DFT results

Calculations on the Li(i)^0 defect in GeS2O8 in C2/m (33-atom simulation cell) with r2SCAN+D3(BJ) yield a net spin moment of the cell of 1 μB and a largest spin moment on one atom of 0.311 μB.
With HSE06, we obtain for Cr-site vanadium in Pd6CrMg in Pmmm (1 of 4 replaced) (remark: doubtful) a net spin moment of the cell of 4.555 μB.
Calculations on the As(Se) defect (site 3 of 7) in HgCd4Mg2Se7 in R3m (1 of 28 replaced) with r2SCAN (remark: doubtful: the moment doesn't fit the electron count, so bands are partly filled on this k-mesh) yield a net spin moment of the cell of 0.556 μB and a largest spin moment on one atom of 0.134 μB.
Calculations on Ag substituting for Mg (next to 4 Se) in MgCdSSe in P3m1 (1 in 8) with HSE06 (remark: doubtful) yield a net spin moment of the cell of 1 μB.